Mg3VO4 (Cmmm) by HSE06 hybrid DFT (remark: not the ground state) → length of lattice vector a 5.986 Å, b 8.466 Å, unit-cell edge length c 3.003 Å, calculated density 4.099 g/cc, average nearest-neighbor distance 2.103 Å, mean interatomic distance between magnesium and its 6 nearest neighbouring atoms 2.110 Å
BaHfN2 (I-42d, No. 122) by r2SCAN meta-GGA → calculated density 7.482 g/cc, average nearest-neighbor distance 2.229 Å, length of lattice vector a 5.956 Å, unit-cell edge length c 8.605 Å, average of the 4 shortest interatomic distances from the Hf site 2.051 Å
BeH2 (I-42d), -2.4% uniaxial strain along [100] by optB86b-vdW → E_strain 1.029 meV atom⁻¹, uniaxial stress σ (positive in tension) -1.403 GPa
CV2 (P-3m1, No. 164), uniaxial [11-20] strain of +1.2% by GFN1-xTB (tight binding) (remark: without LO-TO splitting) → highest-frequency Γ mode without LO–TO splitting 425 cm^-1
Ba3STe2 (P-3m1, No. 164) by PET-OMAD-S (machine-learned potential) → incompressibility 34 GPa
TaAg2Al3 (P4mm) by MACE-MPA-0 (machine-learned potential) (remark: doubtful: the cell is unstable against strain in DFT) → incompressibility 110 GPa
CrB-type SiY, (100) biaxial strain, ε = +1.5% by HSE06 hybrid DFT (remark: without LO-TO splitting) → highest-frequency Γ mode without LO–TO splitting 328 cm^-1
AgF6Te (Fm-3m, No. 225), (111) biaxial strain, ε = +0.8% by HSE06 hybrid DFT → lowest optical phonon frequency at Γ (imaginary shown as negative) 34.72 cm^-1